Simulation summary

Compound, System, Method, Remark, Result
a-InGaZnO (In:Ga:Zn = 10:1:1), "O atom (bonded to 2 In, 1 Ga and 1 Zn; 3.03 Å from the defect) at an O vacancy holding one H (charge -1; as H on metal; the missing O was bonded to 3 In and 1 Ga; nearest metals In at 1.8 Å, Ga at 1.9 Å, In at 2.4 Å, In at 2.8 Å and In at 3.4 Å)", HSE06 on r2SCAN geometries, "such values missed their lab check; a learned potential made the glass; it may ionize in a larger cell; metals trap two of the electrons, and in HSE06 such forms are almost never as stable as charge +1", quadrupole coupling C_Q of ¹⁷O 3.34 MHz
amorphous In-Ga oxide (In:Ga = 1:2), "O atom (bonded to 2 In and 1 Ga; 3.73 Å from the defect) at an O vacancy (charge 0; the missing O was bonded to 2 In and 1 Ga; nearest metals Ga at 1.5 Å, In at 1.8 Å, In at 2.3 Å, Ga at 3.4 Å and Ga at 3.4 Å)", LAK on r2SCAN geometries, such values missed their lab check; a learned potential made the glass, quadrupole coupling C_Q of ¹⁷O 5.08 MHz
non-crystalline Ga-Zn oxide of metal composition Ga:Zn = 2:1, "O atom (bonded to 2 Ga and 1 Zn; 2.95 Å from the defect) at an O vacancy (charge 0; the missing O was bonded to 2 Ga and 1 Zn; nearest metals Ga at 1.5 Å, Ga at 1.7 Å, Zn at 2.6 Å, Zn at 3.2 Å and Ga at 3.6 Å)", HSE06 on r2SCAN geometries, such values missed their lab check; a learned potential made the glass, quadrupole coupling C_Q of ¹⁷O 5.91 MHz
amorphous In-Ga-Zn oxide (In:Ga:Zn = 1:1:4), "O atom (bonded to 1 In and 3 Zn; 2.86 Å from the defect) at an O vacancy holding one H (charge +1; as H on metal; the missing O was bonded to 1 In and 3 Zn; nearest metals Zn at 1.8 Å, Zn at 1.8 Å, Zn at 2.0 Å, In at 2.4 Å and Ga at 3.6 Å)", LAK on r2SCAN geometries, such values missed their lab check; a learned potential made the glass, quadrupole coupling C_Q of ¹⁷O -1.88 MHz
non-crystalline In-Zn oxide of metal composition In:Zn = 1:5, "O atom (bonded to 1 In and 3 Zn; 2.59 Å from the defect) at interstitial H (charge -1; as H on metal; nearest metals In at 1.8 Å, Zn at 1.8 Å, Zn at 2.8 Å, Zn at 2.9 Å and Zn at 3.0 Å)", HSE06 on r2SCAN geometries, such values missed their lab check; a learned potential made the glass; usually not the lowest form at this charge, quadrupole coupling C_Q of ¹⁷O -2.08 MHz
amorphous In-Zn oxide (In:Zn = 1:3), "O atom (bonded to 4 Zn; 3.66 Å from the defect) at an O vacancy holding two H (charge +2; as one H on metal and a hydroxyl; the missing O was bonded to 1 In and 3 Zn; nearest metals In at 1.9 Å, Zn at 2.2 Å, Zn at 2.2 Å, Zn at 2.3 Å and In at 3.3 Å)", HSE06 on r2SCAN geometries, such values missed their lab check; a learned potential made the glass, quadrupole coupling C_Q of ¹⁷O 1.50 MHz
amorphous Ga-Zn oxide (Ga:Zn = 1:1), "O atom (bonded to 2 Ga and 2 Zn; 3.68 Å from the defect) at interstitial H (charge -1; as a hydroxyl; nearest metals Ga at 2.4 Å, Zn at 2.5 Å, Zn at 2.5 Å, Ga at 2.8 Å and Ga at 3.0 Å)", DFT-r2SCAN, "such values missed their lab check; a learned potential made the glass; metals trap two of the electrons; the sign means little, as η is near 1", quadrupole coupling C_Q of ¹⁷O -3.55 MHz; field-gradient asymmetry η 0.96
non-crystalline In-Ga oxide of metal composition In:Ga = 1:1, "O atom (bonded to 4 In at 2.11 to 2.37 Å), defect-free, quenched sample 6", LAK on r2SCAN geometries, such values missed their lab check; a learned potential made the glass, quadrupole coupling C_Q of ¹⁷O -1.99 MHz